Calculated properties

* Si2H7NS in Cc, biaxially strained by +1.5% in the (001) plane: TASK (remark: doubtful) hole effective mass (harmonic mean over directions) 2.026 mₑ
* HfTe in P4/nmm: r2SCAN+D3(BJ) unit cell dimension a 3.703 Å, c 7.170 Å, density 10.34 g cm⁻³, mean nearest-neighbor separation 2.926 Å, smallest first-neighbour distance of hafnium 2.926 Å, distance from hafnium to the furthest atom in its first coordination sphere 3.135 Å
* ordered SrSe0.25Te0.75 in Cmmm: DFT (LDA) GH 25.99 GPa, Hill-averaged Young's modulus 65.11 GPa, Poisson's ratio (Hill) 0.253, longitudinal wave velocity of the polycrystalline aggregate 3.933 km/s, polycrystalline shear wave velocity 2.263 km/s
* ordered Hf0.5Zr0.5SnAs in P4mm: DFT-r2SCAN unit cell dimension a 3.911 Å, c 8.464 Å, density 8.425 g cm⁻³, mean nearest-neighbor separation 2.787 Å